First-principles data

Task: estimate the HSE06 result for a near-interface V_As plus F for Al$_2$O$_3$ on As-terminated In$_{0.5}$Ga$_{0.5}$As(001) (1.1 Å into the In0.5Ga0.5As from interface 1, the upper As-terminated (001) face of In0.5Ga0.5As against Al2O3) (remark: one site in one model; this method missed its lab check).
Answer: thermodynamic charge transition level ε(+2/0) referenced to the In$_{0.5}$Ga$_{0.5}$As valence band maximum 0.51 eV